Computed values

| Compound | Space group | System | Method | Remark | Result |
|---|---|---|---|---|---|
| In-Ga-Zn oxide (amorphous, 2:1:2 metal atomic ratio) | - | O atom (neighbours Ga at 1.83 Å (which has 5 O), Zn at 1.88 Å (4 O), In at 2.12 Å (6 O); 2.44 Å from the defect) at interstitial H (charge 0; as H on metal; nearest metals Zn at 1.7 Å, Zn at 2.0 Å, In at 3.1 Å, Ga at 3.1 Å and Zn at 3.3 Å) | LAK on r2SCAN geometries | a learned potential made the glass; the structure isn't a minimum in HSE06; this form is never the stable one in HSE06 | ¹⁷O isotropic hfcc -51.0 MHz; smallest-magnitude principal value of the ¹⁷O hyperfine tensor -23.0 MHz; intermediate-magnitude ¹⁷O A-tensor principal component -23.0 MHz; largest-magnitude ¹⁷O A-tensor principal component -106 MHz |
| amorphous ternary oxide containing indium and zinc in a mole ratio of 1 to 3 | - | O atom (bonded to 2 In and 2 Zn; 2.88 Å from the defect) at an O vacancy (charge 0; the missing O was bonded to 1 In and 3 Zn; nearest metals Zn at 1.6 Å, Zn at 1.8 Å, In at 1.9 Å, Zn at 3.1 Å and Zn at 3.2 Å) | r²SCAN | such values missed their lab check; a learned potential made the glass; it may ionize in a larger cell | ¹⁷O quadrupole coupling C_Q (eQV_zz/h) -2.08 MHz; EFG tensor asymmetry 0.23 |
| Hf₀.₅Zr₀.₅O₂ in the tetragonal P42/nmc structure with Ba replacing 3.12% of the cations, charge-balanced by vacancies on 1.56% of the O sites | - | clamped to the polar phase's (111) plane at -1% biaxial strain, in its own lowest orientation, one quasi-random Zr16Hf15BaO63 cell | r2SCAN+rVV10 | this method missed its lab check; the tetragonal cell is distorted, and is tetragonal only on average | tr(ε^S)/3 (static, relative) 28.9; strain-clamped static relative permittivity normal to the film, c axis at about 55° to the normal 30.2; minimum principal static dielectric constant (clamped, constant strain) 26.0; intermediate principal low-frequency dielectric constant at constant strain, ionic plus electronic 29.2; highest principal static relative permittivity at constant strain 31.6 |
| the gas-phase reaction PH2(NCO) → PH + HNCO | - | - | ωB97M(2)//PBE0-D3(BJ) | not checked against measurements; the products need a change of spin | ΔH‡ (298 K), one step 269.7 kJ/mol |
| gas-phase reaction Ga(dmap) + H2O → Ga(OH) + Hdmap | - | dmap: 1-dimethylamino-2-propoxo | CCSD(T)//PBE0-D3(BJ) | not checked against measurements; the saddle lies below the separated products; the reactants first form a complex; the barrier from the reactants' complex may be much higher | apparent enthalpy barrier of the single step at 298 K, relative to infinitely separated reactants -10.4 kJ/mol |
| In-Ga-Zn oxide (amorphous, 1:3:2 metal atomic ratio) | - | O atom (neighbours Ga at 1.92 Å (which has 4 O), In at 2.17 Å (5 O), In at 2.22 Å (6 O), In at 2.47 Å (6 O)), defect-free, quenched sample 1 | r2SCAN ΔSCF | not checked against measurements; a learned potential made the glass | O 1s core-level shift (CLS) from the mean O binding energy in the pristine film -0.03 eV |
| ordered Hf₀.₅Zr₀.₅O₂ | P2₁ | point defect As_Hf, an ordered alloy | r²SCAN | - | closest arsenic–oxygen distance, charge state +1 1.80 angstrom; off-centre displacement of the As atom at charge +1 0.29 angstrom; closest arsenic–oxygen distance, charge state -1 1.85 angstrom; off-centre displacement of the As atom at charge -1 0.36 angstrom |
| the reaction Ru(EtCp)(dmpd)* + O* → Ru(CH3C(CH)CHC(CH2)CH3)(EtCp)* + OH* on Ru(10-15) | - | dmpd: 2,4-dimethylpentadienyl | optB88-vdW//rev-vdW-DF2 | the same calculation in rev-vdW-DF2 missed its lab check; a lower minimum lies just before the saddle | transition-state energy relative to the separately adsorbed reactants 0.39 eV |
| bare Co(0001) | - | MoCl5 adsorbed on a full inhibitor layer of acetic acid (bound by AcOH → C2H3O2* + ½ H2; 6.8 per nm²), 1.47 nm² cell | transition-state theory on optB88-vdW//r2SCAN+rVV10 | not checked against measurements; each molecule is taken to wait as the bound ion; the adsorbed precursor is ionized, so this holds only at about one per cell; with estimated vibrations | Arrhenius E_des for intact molecular desorption at 400 °C 1.37 eV; log10 of the molecular desorption rate constant in s⁻¹ at 250 °C 3.6; log10 of the molecular desorption rate constant in s⁻¹ at 400 °C 6.6; log10 of the molecular desorption rate constant in s⁻¹ at 550 °C 8.4 |
| the gas-phase dissociative electron attachment e⁻ + SiOF2 → SiF2 + O⁻ | - | - | ωB97M-V//ωB97X-D3(BJ) | not checked against measurements | Eth (thermochemical, 0 K) 3.62 eV |
| otherwise H-covered GaN(0001) | - | reaction NH3(g) + CH3* → NH2* + CH4(g) (exchange with a surface group; the molecule's H atom bonds to the surface group's C atom, and the rest of the molecule stays on the surface) at a surface Ga atom, H on three top atoms in four, a neighbouring Ga bears H, 1.05 nm² cell | rev-vdW-DF2//r2SCAN+rVV10 | not checked against measurements; includes a rearrangement after desorption | energy of desorption of the gaseous product -0.17 eV |
| bare W(110) versus amorphous Si₃N₄ with 4.3 NH₂ and 4.3 NH per nm² | - | initial uptake of MoF6 after the inhibitor bis(dimethylamino)dimethylsilane (100 Pa; a full layer wherever it stays), precursor at 10 Pa | transition-state theory on optB88-vdW//r2SCAN+rVV10 (no better than guessing on published processes) | r2SCAN+rVV10 missed its lab check on sticking probabilities; first steps on ideal surfaces, not a film's selectivity; one patch of a glass that a learned potential made; the slab has a lower form; this approach missed its lab check on selectivity; uptake on W(110) may be too high | log10 of the W(110)/Si₃N₄ uptake rate ratio at 250 °C 0.5; log10 of the W(110)/Si₃N₄ uptake rate ratio at 400 °C 1.8 |